Computed values

Cu₄Si (I4/m, no. 87) by r2SCAN meta-GGA -> width of hyperbolic range 0.00 eV, mean interband ε2 from 800 to 2500 nm 32
Sr₂Rh₃IrSn₄ (P4̄m2, no. 115) by r2SCAN meta-GGA -> width of hyperbolic range 0.00 eV, mean interband ε2 from 800 to 2500 nm 41
Mg₂In₅Bi₄ (P2/m, no. 10) by r²SCAN+rVV10 -> width of hyperbolic range 0.00 eV, mean interband ε2 from 800 to 2500 nm 75
LaHfZn₂ (P4/mmm, no. 123) by r2SCAN meta-GGA -> width of hyperbolic range 0.00 eV, mean interband ε2 from 800 to 2500 nm 33
Ti₆Ta₂Mo (P3̄, no. 147) by r2SCAN meta-GGA -> width of hyperbolic range 0.00 eV, mean interband ε2 from 800 to 2500 nm 55
Zn₆InGa₂ (P4/mmm, no. 123) by r2SCAN meta-GGA -> width of hyperbolic range 0.00 eV, mean interband ε2 from 800 to 2500 nm 74
Nb₂W₃Mo₂ (R3̄m, no. 166) by r2SCAN meta-GGA -> width of hyperbolic range 0.00 eV, mean interband ε2 from 800 to 2500 nm 38
KScCu2P2 (P-3m1) by r2SCAN meta-GGA -> width of hyperbolic range 0.35 eV, mean interband ε2 from 800 to 2500 nm 1.4
Ru₂GaGe (P4/mmm, no. 123) by r2SCAN meta-GGA -> width of hyperbolic range 0.00 eV, mean interband ε2 from 800 to 2500 nm 4.6
YSc₂Au₄In (R3̄m, no. 166) by r2SCAN meta-GGA -> width of hyperbolic range 0.00 eV, mean interband ε2 from 800 to 2500 nm 45
Ca₃ScGa₄ (P4/mmm, no. 123) by r2SCAN meta-GGA -> width of hyperbolic range 0.00 eV, mean interband ε2 from 800 to 2500 nm 28
Mg₅PdPb (P4/mmm, no. 123) by r2SCAN meta-GGA -> width of hyperbolic range 0.00 eV, mean interband ε2 from 800 to 2500 nm 28